Compound; Method; Result
Cu Σ5(310) GB with interstitial C (site 1) and substitutional S (large-volume site); PET-MAD (a learned potential); "ΔE_seg per defect -0.382 eV; GB energy 0.34 J/m²; volume expansion per unit boundary area 1.44 angstrom"
Σ3(112) GB of Ir with H_i at site 1 and Si_Ir at the tight site; PET-MAD (a learned potential, grain ang: 16, relaxed ang: 12); "ΔE_seg per defect -0.289 eV; volume expansion per unit boundary area 0.979 angstrom"
Ru (31-40) GB containing a vacancy at its loose site; r2SCAN (our DFT code, relaxing); "ΔE_seg per defect -0.748 eV; GB energy 2.76 J/m²; volume expansion per unit boundary area 0.596 angstrom; RA product 0.8556 fΩ m²"
Ru (20-21) grain boundary with co-segregated O (interstitial position 1) and C (interstitial position 3); PET-MAD (a learned potential); "ΔE_seg per defect -1.19 eV; volume expansion per unit boundary area 0.556 angstrom"
a Σ7(123) grain boundary in W with O in hole 2 and F in hole 3, in a 2-fold cell; PET-MAD (a learned potential); "ΔE_seg per defect -3.69 eV; volume expansion per unit boundary area 0.647 angstrom"
Si-doped Σ7(111) Ir twist boundary (spacious substitutional site); PET-MAD (a learned potential); "ΔE_seg per defect -0.571 eV; volume expansion per unit boundary area 0.389 angstrom"
a Σ13(320) grain boundary in Cu with S for its roomy atom and S for its tight atom; PET-MAD (a learned potential); "ΔE_seg per defect -0.464 eV; volume expansion per unit boundary area 1.67 angstrom"
Ru (10-13) GB with S at both interstitial site 1 and the large-volume substitutional site; r2SCAN (VASP, on a learned potential's structure, coarse mesh); "ΔE_seg per defect -1.50 eV; GB energy -1.27 J/m²"
Σ3(112) GB in Mo with a vacancy at its large-volume site, in a 2× supercell; LDA (VASP, on a learned potential's structure, mesh ang: 40); ΔE_seg per defect -0.3 eV
a Σ9(221) grain boundary in Rh with S in hole 1; PET-MAD (a learned potential); "ΔE_seg per defect -1.33 eV; volume expansion per unit boundary area 0.649 angstrom"
Σ = 7 (123) boundary in W with S inserted into interstice 1; r²SCAN; "ΔE_seg per defect -3.59 eV; volume expansion per unit boundary area 0.722 angstrom"
C-decorated Ru (10-12) grain boundary (interstitial sites 1 and 2 occupied); PET-MAD (a learned potential); "ΔE_seg per defect -0.214 eV; GB energy 0.339 J/m²; volume expansion per unit boundary area 0.766 angstrom"
Mo Σ17(410) grain boundary (structure II) co-doped with C (interstitial sites 1 and 2) and O (small-volume substitutional site); PET-MAD (a learned potential); "ΔE_seg per defect -2.07 eV; GB energy -0.355 J/m²; volume expansion per unit boundary area 0.499 angstrom"
Σ7 twist (111) grain boundary in Cu, second form, with its tight atom taken out; PET-MAD (a learned potential); "ΔE_seg per defect 0.0230 eV; GB energy 1.16 J/m²; volume expansion per unit boundary area 0.494 angstrom"
a Σ5(310) grain boundary in W with O in hole 1; r²SCAN; "ΔE_seg per defect -3.58 eV; GB energy -1.22 J/m²; volume expansion per unit boundary area 0.582 angstrom; RA product 2.319 fΩ m²"
a Σ3(111) grain boundary in Co with C for its tight atom, in a 4-fold cell; r²SCAN; "ΔE_seg per defect 1.02 eV; GB energy 0.915 J/m²; volume expansion per unit boundary area 0.526 angstrom"
Σ3(111) grain boundary in Mo with O in hole 1 and S in hole 3 and its roomy atom taken out and C for its tight atom; PET-MAD (a learned potential); "ΔE_seg per defect -1.51 eV; GB energy -1.35 J/m²; volume expansion per unit boundary area 1.72 angstrom"
Ir Σ5(310) grain boundary with Cl at interstitial site 1; PET-MAD (a learned potential); "ΔE_seg per defect -1.03 eV; volume expansion per unit boundary area 1.24 angstrom"
Σ3(112) grain boundary in Cu with C at interstitial sites 1 and 2; PET-MAD (a learned potential); "ΔE_seg per defect -0.0834 eV; GB energy 0.485 J/m²; volume expansion per unit boundary area 0.618 angstrom"
a Σ11(113) grain boundary in Rh with N in hole 1; r2SCAN (our DFT code, relaxing); "ΔE_seg per defect -0.000708 eV; GB energy 0.487 J/m²; volume expansion per unit boundary area 0.582 angstrom"
Ru (20-21) GB with O segregated to both interstice 1 and the expanded substitutional site and B to interstice 3; r2SCAN (our DFT code, relaxing); "ΔE_seg per defect -1.44 eV; volume expansion per unit boundary area 1.18 angstrom; RA product 1.150 fΩ m²"
Mo Σ13(320) GB with interstitial S at site 1 and substitutional S at the small-volume site; PET-MAD (a learned potential); "ΔE_seg per defect -1.72 eV; GB energy 0.15 J/m²; volume expansion per unit boundary area 0.730 angstrom"
Σ3(112) GB in Mo with interstitial C at site 2 in a 3× supercell; PET-MAD (a learned potential); "ΔE_seg per defect -1.25 eV; volume expansion per unit boundary area 0.198 angstrom"
Ru (10-11) GB with B at both interstitial site 1 and the large-volume substitutional site; PET-MAD (a learned potential); "ΔE_seg per defect -0.637 eV; volume expansion per unit boundary area 1.22 angstrom"
Σ11(332) GB in W with interstitial O (site 3) and substitutional H (open site); PET-MAD (a learned potential); "ΔE_seg per defect -1.56 eV; GB energy 0.23 J/m²; volume expansion per unit boundary area 1.08 angstrom"
Σ3(111) grain boundary in W with its roomy atom taken out and its tight atom taken out; PET-MAD (a learned potential); "ΔE_seg per defect -3.17 eV; GB energy 2.37 J/m²; volume expansion per unit boundary area 0.326 angstrom"
Cu Σ5(310) GB with S and O interstitials at sites 1 and 2, respectively; r2SCAN (VASP, on a learned potential's structure, coarse mesh); "ΔE_seg per defect -1.30 eV; GB energy -1.09 J/m²"
Σ9(221) boundary in iridium with one hydrogen atom in each of interstices 1 and 3; PET-MAD (a learned potential); "ΔE_seg per defect -0.474 eV; volume expansion per unit boundary area 0.454 angstrom"
Σ11(332) tungsten grain boundary co-doped with interstitial phosphorus (site 2) and interstitial oxygen (site 3); r²SCAN; "ΔE_seg per defect -2.53 eV; GB energy -0.887 J/m²; volume expansion per unit boundary area 0.928 angstrom; RA product 1.841 fΩ m²"
Σ3 (112) twin boundary in molybdenum with oxygen replacing the host atom at one spacious site per 2 boundary unit cells; r²SCAN; "ΔE_seg per defect -0.267 eV; volume expansion per unit boundary area 0.616 angstrom"
Σ5(210) Co GB with P_Co at the compressed site; PET-OMATPES (a learned potential); "ΔE_seg per defect -1.98 eV; GB energy -0.802 J/m²; volume expansion per unit boundary area 0.741 angstrom"
Σ11(113) GB in Rh with substitutional Si at the compressed site (2× supercell); r2SCAN (VASP, on a learned potential's structure, mesh ang: 32); "ΔE_seg per defect 0.0457 eV; GB energy 0.53 J/m²"